## ordered AlSb0.5As0.5 (P-4m2)
B3PW91 results
remark: doubtful: it includes the strain energy of another functional's geometry
enthalpy of mixing ΔH_mix from the F-43m end members AlSb and AlAs: 39.38 meV atom⁻¹